compound & case & theory & remark & energy cost of removal at the easiest site found, with any ligands abstracted from the surface [eV] \\
\hline
(10-10)-oriented wurtzite ZnO with H adsorbed on its bare surface to an areal density of 8.9 nm⁻² & removal of one surface atom as H2O(g), 1.34 nm² supercell & r2SCAN+rVV10 & not checked against measurements; an upper bound & 1.86 \\